DFT results

1. SrMoO3 (space group Imma, no. 74), +1.5% uniaxial strain along [001]: DFT-r2SCAN computed electronic band gap 0.0 eV
2. W2Mo2CrN5 (space group P3m1, no. 156), P3m1 order with 4% unlike pairs: DFT-PBEsol computed electronic band gap 0.0 eV
3. Pb2BiNbO6 (space group P-1), on the lattice of Ba2BiNbO6: DFT-HSE06 computed electronic band gap 2.8 eV
4. Sn4Zr4CN (space group C2/m): DFT-HSE06 computed electronic band gap 0.0 eV
5. CoNi8CuSn2 (space group P3m1, no. 156): DFT-HSE06 (remark: doubtful: the cell isn't fully relaxed) computed electronic band gap 0.0 eV
6. RuPdAs (space group F-43m, no. 216): DFT-HSE06 computed electronic band gap 0.0 eV
7. HfTi2Ga4 (space group Immm): DFT-r2SCAN computed electronic band gap 0.0 eV
8. La5Si2O12 (space group C2/m, no. 12): DFT-r2SCAN computed electronic band gap 0.0 eV